DFT-r2SCAN gives tetragonal molybdenum digermanide an interband ε2 (3 eV) of 44 and an interband ε2 (5 eV) of 14.
r2SCAN+rVV10 predicts that LaSr2Sb2 [P-3m1] has an interband ε2 (0.5 eV) of 9.0, an interband ε2 (0.75 eV) of 6.3, an interband ε2 (1 eV) of 4.9, an interband ε2 (1.25 eV) of 3.2, an interband ε2 (1.5 eV) of 2.1 and an interband ε2 (2 eV) of 8.0.
DFT-r2SCAN gives Pt3Ga2Ge [P21/m] an interband ε2 (3 eV) of 15 and an interband ε2 (5 eV) of 8.5.
DFT-r2SCAN predicts that GaRh5Sc2 [Pbam] has an interband ε2 (0.5 eV) of 116, an interband ε2 (0.75 eV) of 73, an interband ε2 (1 eV) of 44, an interband ε2 (1.25 eV) of 26, an interband ε2 (1.5 eV) of 20 and an interband ε2 (2 eV) of 17.
DFT-r2SCAN predicts that SnIn2 [Fm-3m] has an interband ε2 (0.5 eV) of 137, an interband ε2 (0.75 eV) of 117, an interband ε2 (1 eV) of 75, an interband ε2 (1.25 eV) of 51, an interband ε2 (1.5 eV) of 33 and an interband ε2 (2 eV) of 18.
DFT-r2SCAN gives Ga3Ba2Si [Fmmm] an interband ε2 (3 eV) of 15 and an interband ε2 (5 eV) of 8.5.
DFT-r2SCAN gives B2 ZnLa an interband ε2 (3 eV) of 7.9 and an interband ε2 (5 eV) of 6.1.
DFT-r2SCAN predicts that NbZr3 [Cmcm] has an interband ε2 (0.5 eV) of 103, an interband ε2 (0.75 eV) of 73, an interband ε2 (1 eV) of 51, an interband ε2 (1.25 eV) of 52, an interband ε2 (1.5 eV) of 40 and an interband ε2 (2 eV) of 26.